When the model's only Al atom bonded to three O and one Ta in the amorphous Al2O3 in a stack of a-Al2O3 between two TaN(001) contacts is calculated with PBEsol on r2SCAN geometries (remark: atoms' shifts narrowly missed their lab check; one small model of the interface; the stack has a lower, rebuilt form; the shift's zero is unsure by a few tenths of an eV; the frozen core made Al's shifts 12% off in test molecules), the initial-state Al 2p binding-energy shift (relative to the mean line 3 to 5.5 Å from the metal in the amorphous Al2O3) is -0.49 eV.